Computed values

compound  space group  system  theory  result
Au2SrBa3O  Cmme, orthorhombic  -  DFT-PBEsol  electronic DOS in a window of about ±0.4 eV centered on the Fermi energy 0.770 states/eV per atom; configurational energy (Immm ordering taken as zero) -2.005 meV per atom
CrGeAl2  I4/mmm, tetragonal  +1.8% shear strain between [100] and [001]  DFT-PBEsol  electronic DOS in a window of about ±0.4 eV centered on the Fermi energy 0.569 states/eV per atom; maximum local spin moment 2.051 Bohr magnetons; strain energy 0.705 meV per atom; shear stress σ_s 0.889 GPa